| Compound | System | Theory | Remark | Specific resistance added to the clean boundary's [fΩ m²] | Specific resistance [fΩ m²] | Mean electron reflection probability (incident from the (1 -4 1) grain) [%] | Mean electron reflection probability (incident from the (-11 -4 5) grain) [%] | Landauer conductance per area [×10¹⁵ S/m²] |
|---|---|---|---|---|---|---|---|---|
| O interstitial at the asymmetric Σ27 (1 -4 1)/(-11 -4 5) grain boundary in fcc Ir (35.4° misorientation) | site ranked 1 of 123 by stability with a machine-learned interatomic potential (1 = most stable), 1.06 solute atoms/nm² | LAK + Landauer transport | the same calculation in r2SCAN missed its lab check on pure metals' clean boundaries | 0.040 | 0.689 | 58.4 | 57.6 | 0.8414 |